DFT results

With Boltzmann equation in PET-OMat, on a structure that the potential relaxed and DFT didn't, we obtain for Ni2GeO4 (Fd-3m) (temperature: 600) (remark: without scattering by spins) a lattice thermal conductivity along b at 600 K by the Boltzmann equation in a learned potential of 12.94 W/(m K) and a lattice thermal conductivity along c at 600 K by the Boltzmann equation in a learned potential of 12.94 W/(m K).